{"formula": "La₂OSe₂(1 0 0) surface", "sg": "Cmc2₁, #36", "case": "slab thickness = 8.3 Å", "xc": "vdW-DF3-opt2", "VBM depth below vacuum [eV]": 4.8}
{"formula": "Ga₂Al₃N₅(0 1 0) surface", "sg": "C2/m, #12", "case": "slab thickness = 8.2 Å", "xc": "HSE06", "VBM depth below vacuum [eV]": 5.4}
{"formula": "Fr₂Na₃Br₅(0 1 0) surface", "sg": "C2/m, #12", "case": "slab thickness = 4.7 Å", "xc": "HSE06", "VBM depth below vacuum [eV]": 6.2}
{"formula": "CdHgZnSe₃(0 1 0) surface", "sg": "Cm, #8", "case": "slab thickness = 10.5 Å", "xc": "optB86b-vdW", "VBM depth below vacuum [eV]": 5.6}
{"formula": "In₃Ga₂P₄Sb(0 1 0) surface", "sg": "Cm, #8", "case": "slab thickness = 8.2 Å", "xc": "TM", "VBM depth below vacuum [eV]": 5.2}
{"formula": "K₂MgH₄(1 0 0) surface", "sg": "I4/mmm, #139", "case": "slab thickness = 10.0 Å", "xc": "GGA-PBEsol", "VBM depth below vacuum [eV]": 3.6}
{"formula": "ScSbSeTe₂", "sg": "C2/m, #12", "case": "isolated sheet, 2-layer stack", "xc": "HISS+SOC", "VBM depth below vacuum [eV]": 5.6}
{"formula": "CaZnP(1 1 0) surface", "sg": "C2/m, #12", "case": "slab thickness = 7.4 Å", "xc": "AM05", "VBM depth below vacuum [eV]": 3.2}
{"formula": "InGa₃N₃As(0 1 0) surface", "sg": "Cm, #8", "case": "slab thickness = 5.2 Å", "xc": "optB88-vdW", "VBM depth below vacuum [eV]": 5.5}
{"formula": "KVSe₂(11-20) surface", "sg": "P6₃/mmc, #194", "case": "slab thickness = 6.9 Å", "xc": "GGA-PBEsol", "remark": "doubtful: the cells may differ in a second way, such as a distortion that only some of them made, so their differences needn't come from the stated change", "VBM depth below vacuum [eV]": 3.1}
{"formula": "YHOSe", "sg": "P21/m", "case": "(110) surface, 12.5 Å film", "xc": "r²SCAN+D3(BJ)", "VBM depth below vacuum [eV]": 3.9}
{"formula": "CsLi₂BiBr₆(11-20) surface", "sg": "R-3, #148", "case": "slab thickness = 6.9 Å", "xc": "HSE06", "VBM depth below vacuum [eV]": 7.3}
{"formula": "MgTl₂Cl₄(1 1 0) surface", "sg": "C2/m, #12", "case": "slab thickness = 10.8 Å", "xc": "GGA-PBEsol", "VBM depth below vacuum [eV]": 6.2}
{"formula": "InAl4PSb4", "sg": "I-4", "case": "(100) surface, 19.2 Å film", "xc": "WC", "VBM depth below vacuum [eV]": 4.9}
{"formula": "In₃AlN₂As₂(0 1 0) surface", "sg": "Cm, #8", "case": "slab thickness = 5.5 Å", "xc": "r²SCAN+rVV10", "VBM depth below vacuum [eV]": 5.1}
{"formula": "barium azide (BaN₆)", "sg": "P2₁/m, #11", "case": "(0 1 0) surface, slab thickness = 6.5 Å", "xc": "MS1", "VBM depth below vacuum [eV]": 5.2}
{"formula": "MgS2C2O6F6", "sg": "R-3", "case": "sheet, 2 layers", "xc": "rVV10", "VBM depth below vacuum [eV]": 8.1}
{"formula": "SnAs", "sg": "R3m", "case": "sheet, 1 layer", "xc": "HSE06+D3(BJ)", "VBM depth below vacuum [eV]": 5.8}
{"formula": "AuAlS₂(1 1 0) surface", "sg": "P2/c, #13", "case": "slab thickness = 12.6 Å", "xc": "r²SCAN+D4", "VBM depth below vacuum [eV]": 6.2}
{"formula": "MgZn3O4", "sg": "C2/m", "case": "(001) surface, 11.1 Å film", "xc": "r²SCAN", "VBM depth below vacuum [eV]": 6.0}
{"formula": "tin dioxide (SnO₂)", "sg": "Fd-3m, #227", "case": "(0 0 1) surface, slab thickness = 4.5 Å", "experiment": "SnO2 (P42/mnm): ionisation energy = 7.9 eV", "xc": "HSE06@PBE", "VBM depth below vacuum [eV]": 7.6}
{"formula": "Hf₂TiSe₆", "sg": "P-31m, #162", "case": "isolated sheet, 4-layer stack", "xc": "MS1", "VBM depth below vacuum [eV]": 5.5}
{"formula": "CoTiRhSe₄(0 1 0) surface", "sg": "Cm, #8", "case": "slab thickness = 7.0 Å", "xc": "HSE06", "VBM depth below vacuum [eV]": 5.6}
{"formula": "Cs2RbMnO4", "sg": "Imm2", "case": "(100) surface, 12.5 Å film", "xc": "HSE06", "VBM depth below vacuum [eV]": 4.4}
{"formula": "K₂HOBr(0 1 0) surface", "sg": "P2₁/m, #11", "case": "slab thickness = 6.3 Å", "xc": "LDA", "VBM depth below vacuum [eV]": 4.7}
{"formula": "scheelite lutetium phosphate(0 0 1) surface", "case": "slab thickness = 5.5 Å", "xc": "HISS", "VBM depth below vacuum [eV]": 9.2}
{"formula": "Hf₃TiS₄Se₄", "sg": "Pm, #6", "case": "isolated sheet, 2-layer stack", "xc": "rev-vdW-DF2", "VBM depth below vacuum [eV]": 5.8}
{"formula": "FrRbMnF₆(1 1 0) surface", "sg": "F-43m, #216", "case": "slab thickness = 12.5 Å", "xc": "HSE06", "VBM depth below vacuum [eV]": 9.2}
{"formula": "In₄GaAs₄Sb(0 1 0) surface", "sg": "Cm, #8", "case": "slab thickness = 8.6 Å", "xc": "HSE06", "VBM depth below vacuum [eV]": 5.2}
{"formula": "MgZnSe₂(1 0 0) surface", "sg": "Pna2₁, #33", "case": "slab thickness = 10.6 Å", "xc": "optB88-vdW", "VBM depth below vacuum [eV]": 6.2}
{"formula": "TaIrO4", "sg": "C2/m", "case": "(100) surface, 11.9 Å film", "xc": "HSE06", "VBM depth below vacuum [eV]": 7.3}
{"formula": "TlNbOF₄(1 0 0) surface", "sg": "C2, #5", "case": "slab thickness = 13.9 Å", "xc": "GGA-PBEsol", "VBM depth below vacuum [eV]": 8.0}